DFT results

Q: What does HSE06 give for O-vacancy defect in a sandwich of Mo(110), amorphous Al2O3 and Mo(110) (in the a-Al2O3 dielectric, 7.3 Å from the terminating plane of the electrode at interface 2, first shell of 3 Al, density per area 8.9×10¹³ cm⁻²) (remark: one site in one model; not checked against measurements)?
A: The defect formation energy for electrons exchanged with the electrode Fermi level, with respect to O2 molecules is 5.87 eV, the scavenging energy for moving this site's O to an interstitial site inside the electrode (negative = favourable) is 5.46 eV and the ΔE(O: this site → nearer interface), negative if favorable is 2.14 eV.

Q: What does transition-state theory on optB88-vdW//r²SCAN+rVV10 give for the reaction HexSH → C6H13S* + H* (by S-H scission, opening one of the surface's Si-N bonds; HexSH = hexanethiol) on amorphous Si3N4 with 4.3 NH2 and 4.3 NH per 100 Å² of surface (1.16 nm² periodic slab, gas held at 10 Pa) (remark: r2SCAN+rVV10 missed its lab check on sticking probabilities; its edge-sharing tetrahedra may be unusually reactive; one patch of a glass that a learned potential made; the slab has a lower form; with estimated vibrations)?
A: The log10[k(250 °C)/s⁻¹] for the adsorbed precursor state reacting is 3.5.

Q: What does PBEsol give for polar o-ZrO2 with 3.12% of the cations replaced by Zn and 1.56% of the O sites left vacant as compensation ((001) film, -2% biaxial strain, one Zr31ZnO63 SQS) (remark: not checked against measurements)?
A: The calculated band gap (counting any defect levels) is 3.51 eV.

Q: What does LDA give for Zn-Ta codoped zincblende GaN with 33.3% and 16.7% of the cations replaced, respectively (fully relaxed, single Ga24Zn16Ta8N48 SQS) (remark: not checked against measurements)?
A: The relative energy with respect to the wurtzite phase is 30.8 meV per formula unit.

Task: estimate the B2GP-PLYP-D3(BJ)//ωB97X-D3(BJ) result for the gas-phase dissociative ionization e⁻ + HCS → CH⁺ + S + 2 e⁻ (remark: not checked against measurements).
Answer: thermochemical threshold Eth(0 K) 16.76 eV

Q: What does r²SCAN+rVV10 give for HfO2 + 12.5 at.% Nd (cation basis), orthorhombic Pbca, antipolar, with 3.12% of O sites empty to balance the dopant charge (fully relaxed, single Hf28Nd4O62 SQS) (remark: not checked against measurements; 4f levels left out)?
A: The calculated band gap (counting any defect levels) is 4.50 eV.

Task: estimate the ωB97X-D3(BJ) result for gaseous Hf(EtCp)(NMe2)⁻ (doublet, anion of: (dimethylamido)(ethylcyclopentadienyl)hafnium).
Answer: stockholder (Hirshfeld) charge on Hf 0.07 e, sum of Hirshfeld atomic charges over the ethylcyclopentadienyl ligand -0.60 e, Hirshfeld charge on the NMe2 ligand -0.47 e, net Hirshfeld spin population at the Hf site 0.78, Hirshfeld spin population on the ethylcyclopentadienyl ligand 0.22 and dimethylamido ligand spin population from Hirshfeld analysis 0.00

Task: estimate the rev-vdW-DF2 result for CH3N(C)CHCH2* → CH3N(C)CHCH* + H* on Al/Co-terminated CoAl(110) (remark: the program warned about an electronic state).
Answer: carbon-hydrogen distance in the activated complex (bond being broken) 1.69 Å, modulus of the imaginary harmonic frequency of the transition structure on a rigid slab 739 cm^-1, net atomic Bader charges summed over the adsorbate in the transition state -1.32 e and zero-point energy correction to the forward activation energy -0.21 eV

Q: What does PBE0-D3(BJ) give for the gas-phase reaction Co(MeCp)(C2H4)2 → Co(MeCp)(C2H4) + C2H4 (remark: this method missed its lab check)?
A: The BDE at 298 K is 54.3 kJ mol⁻¹ and the molar reaction entropy Δ_rS_m at 298 K and 1 bar is 203 J/(mol K).

Q: What does harmonic transition-state theory on RPBE//rev-vdW-DF2 give for the reaction Mo((CH3)3CN)2(N(CH3)2)2* + O* → Mo((CH3)3CN)2(CH3NCH2)(N(CH3)2)* + OH* on Mo(110) precovered with 4.6 O per nm² (slab cell with a surface area of 1.75 nm²) (remark: may be too fast, as any rise to the separated fragments isn't counted)?
A: The log10(kf/s⁻¹) at 200 °C, per site at unit coverages is -4.4, the log10(kf/s⁻¹) at 300 °C, per site at unit coverages is -1.5 and the log10(kf/s⁻¹) at 400 °C, per site at unit coverages is 0.6.

Task: estimate the PBE0-D3(BJ)//ωB97X-D3(BJ) result for the gas-phase dissociative ionization e⁻ + TaCl5(CO) → TaCl5 + CO⁺ + 2 e⁻ (remark: not checked against measurements).
Answer: thermochemical threshold Eth(0 K) 14.43 eV

Q: What does HSE06 (partly with r²SCAN force constants) + T-matrix and Boltzmann transport give for Ga on Al's site in α-Al2O3 [R-3c] (neutral, 1e20 defects/cm³, 300 K, relaxation-time approximation) (remark: the same calculation in r2SCAN missed its lab check)?
A: The phonon frequency at 50% cumulative lattice thermal conductivity is 4.4 THz and the Λph at 50% cumulative κph is 47 nm.

Task: estimate the r²SCAN ΔSCF on r²SCAN+rVV10 geometries result for a surface Hf atom (bonded to 5 O, and to O of the adsorbate; 1.5 Å below the adsorbate-free surface's top heavy atom) beside intact adsorbed butanal on hydroxylated monoclinic HfO2 (-111) facet with 2.3 terminal OH and 2.3 μ-OH groups per nm² (at a coverage of 0.76/nm²) (remark: its lab check passed, but had no case like this; its calibration, in a metal, may not carry over; a bond of the surface opens; less sure for a transition metal in a compound).
Answer: hafnium 4f7/2 ionisation energy referred to the adsorbate-free surface's vacuum level after calibration against a single measured line 21.19 eV

Q: What does PBEsol on r²SCAN geometries give for solute Cu atoms in Zr [P63/mmc] (remark: the same calculation in r2SCAN missed its lab check; this route is in doubt)?
A: The activation energy for interstitial diffusion at equilibrium, referenced to the most stable site is 1.33 eV.

Q: What does r²SCAN+rVV10 give for the reaction SiH2(g) → SiH2* (addition to dangling bonds; the Si atom bridges the two sites) at two bonded surface atoms (bare Ge and bare Ge) on otherwise H-covered Ge(110) (1.36 nm² cell) (remark: a structure isn't fully relaxed)?
A: The ZPE(product) − ZPE(separated reactants) is 0.16 eV.

Task: estimate the CCSD(T)//ωB97X-D3(BJ) result for the gas-phase ion-pair dissociation e⁻ + GeF(NH2)2 → Ge(NH2)2⁺ + F⁻ + e⁻ (remark: not checked against measurements).
Answer: thermochemical threshold Eth(0 K) 8.65 eV

Q: What does transition-state theory on PBE0-D3(BJ) give for the gas-phase reaction ZrCl3(NHMe) → ZrHCl3 + HN=CH2 (remark: not checked against measurements; the saddle lies below the separated products)?
A: The decadic logarithm of k∞ in s⁻¹ at a temperature of 200 °C is -9.9, the decadic logarithm of k∞ in s⁻¹ at a temperature of 300 °C is -5.0 and the decadic logarithm of k∞ in s⁻¹ at a temperature of 400 °C is -2.2.

Task: estimate the r2SCAN result for the Σ17 (410)[001] symmetric tilt grain boundary in CsCl-type RhAl.
Answer: shortest aluminum-aluminum distance 2.66 Å, minimum Al-Rh distance 2.43 Å and shortest rhodium-rhodium distance 2.56 Å

Task: estimate the ωB97M-V/C-PCM//B3LYP-D4 result for the aqueous cleavage of the Zn-O bond of Zn(OH)(H2O)2-OIn(OH)2(H2O) (a cluster model of an oxide of In, Ga, Zn or Sn, such as IGZO or ITO) by water (extra explicit H2O: 3, medium: pure water, reaction: hydrolysis) (remark: this method missed its lab check; the metal has fewer neighbors than in many solids, so may react far more easily than its film; the metal may hold too few waters; ωB97M-V's barriers on metals are below measured ones; forms with a further bridge, which can be much lower, were left out).
Answer: Gibbs free energy barrier at 25 °C (largest rise from the reactants or any preceding minimum) 45.4 kJ mol⁻¹ and log10 k (Eyring, per bond, k in s⁻¹, 25 °C, pure water) 4.8

Q: What does r²SCAN-D4//ωB97X-D3(BJ) give for the ionizing electron–InCl2(NH3) collision producing InCl2 + NH3⁺ + 2e in the gas phase (remark: not checked against measurements)?
A: The thermochemical threshold Eth(0 K) is 10.85 eV.

Task: estimate the rev-vdW-DF2 on r²SCAN+rVV10 geometries result for one He atom in hydrogenated amorphous silicon carbonitride (SiCN:H) with 21% H (modelled as Si46N32C26H28) (at one cell's lowest site, centred 2.59 Å from the nearest atom of the undisturbed glass, closest contact He to H 2.59 Å) (remark: not checked against measurements; the glass is a bond-switching model).
Answer: E_sol (vs. free gas, < 0 if bound) -0.07 eV

Q: What does HSE06 give for H interstitial in amorphous In-Ga-Zn-O (In:Ga:Zn = 1:3:2) (simulation cell of 168 atoms, sample ID 3, Fermi level at the conduction band bottom, energies vs. ½H2) (remark: a learned potential made the glass; the activation energy is too high, to judge by measurements)?
A: The ΔEf(min) + ΔEm(long-range) for charge state +1 is 0.81 eV.

Q: What does PBEsol give for a 6-atom Sb cluster on α-cristobalite SiO2(101) with 4.9 single silanols per nm² (lowest form found, unreacted with the surface) (remark: the same calculation in r2SCAN+rVV10 missed its lab check)?
A: The energy per atom to break the cluster up completely into isolated adatoms on the surface is 2.57 eV, the energy required to detach a single atom from the cluster onto the bare surface as an isolated adatom is 3.13 eV, the average energy per atom needed to remove all atoms of the cluster from the surface to vacuum as free atoms is 2.61 eV, the E_4 + E_2 − EN (adsorbed clusters, N the total number of atoms) is 1.33 eV and the E_3 + E_3 − EN (adsorbed clusters, N the total number of atoms) is 3.02 eV.

Task: estimate the HSE06 result for a vacancy of S next to a vacancy of S in zinc-blende ZnS [F-43m] (in its lowest form at each charge) (remark: not checked against measurements).
Answer: relaxation volume at charge +2, Fermi level at the top of the valence band 6.0 Å3, defect relaxation volume in charge state +2 at EF = E_CBM 26.2 Å3, lowest (most negative or least positive) strain derivative of the formation energy among defect orientations, (001) biaxial tension, charge state +2, Fermi level at the valence band maximum -59 meV/%, largest (most positive) strain derivative of the formation energy among defect orientations, (001) biaxial tension, charge state +2, Fermi level at the valence band maximum 4 meV/%, strain sensitivity of the defect formation energy under [110] uniaxial tensile stress, signed minimum over orientations (q = +2, Fermi level at VBM) -31 meV/% and strain coefficient of the formation energy (tension positive) for uniaxial loading along [110] with free lateral relaxation, most positive over orientations, charge +2, Fermi level at EV 35 meV/%

Task: estimate the PBE0-D3(BJ)//ωB97X-D3(BJ) result for the gas-phase dissociative electron attachment e⁻ + SiMe3(SMe) → SiMe2(SMe) + CH3⁻ (remark: not checked against measurements).
Answer: thermochemical threshold Eth(0 K) 3.77 eV

Q: What does r²SCAN+rVV10 give for Sb on N's site in free-standing monolayer h-BN (remark: depends on the cell's size; not checked against measurements)?
A: The formation energy when neutral (from solid Sb and N2 gas) is 6.44 eV.

Q: What does B2GP-PLYP-D3(BJ)//ωB97X-D3(BJ) give for the gas-phase dissociative ionization e⁻ + SiCl2(OMe) → SiCl2⁺ + OCH3 + 2 e⁻ (remark: not checked against measurements)?
A: The thermochemical threshold Eth(0 K) is 12.60 eV.

Q: What does r2SCAN give for rhodium on a silver site at a coherent twin boundary (CTB) on (111) in Ag [Fm-3m] (remark: not checked against measurements)?
A: The E_seg at the site nearest the fault plane, negative for binding is 0.027 eV and the segregation energy at the lowest-energy site near the fault (negative = bound) is 0.016 eV.

Task: estimate the RPBE on rescaled PBEsol geometries result for the (553) surface of CoSi2 (CaF₂ structure, non-reconstructed, cut off-axis from (111), complete Si–Co–Si sandwich atop each terrace, step-edge termination with the next-to-lowest PBEsol energy midway between the Si-rich and Co-rich limits, fewest neighbors on Si (4), 1 more Si per edge repeat than bulk and terraces account for) (remark: not checked against measurements).
Answer: γ_surf (chemical potentials midway between the pure elements' limits) 1.62 J/m²

Q: What does DLPNO-CCSD(T)/CBS//B3LYP-D4 plus ωB97M-V/SMD solvation give for the aqueous cleavage of the Si-Si bond of SiF3-SiH3 (a cluster model of silicon) by water (3 further explicit waters, in pure water, associative path) (remark: this method missed its lab check)?
A: The Gibbs free energy barrier at 25 °C (largest rise from the reactants or any preceding minimum) is 115.0 kJ mol⁻¹ and the log10 k (Eyring, per bond, k in s⁻¹, 25 °C, pure water) is -7.4.

Task: estimate the r²SCAN with semicore states result for a Ga atom (bonded to 4 O at 1.78 to 1.89 Å) in amorphous Ga-Zn oxide (Ga:Zn = 1:1) (defect-free, quenched sample 1) (remark: such values missed their lab check; a learned potential made the glass).
Answer: C_Q(⁷¹Ga) -22.3 MHz

Task: estimate the ωB97M-V//ωB97X-D3(BJ) result for the gas-phase dissociation Cu(acac)(N2)⁻ → Cu(N2)⁻ + acac (acac: acetylacetonato) (remark: not checked against measurements; the ion is at best metastable).
Answer: dissociation energy D_0 2.72 eV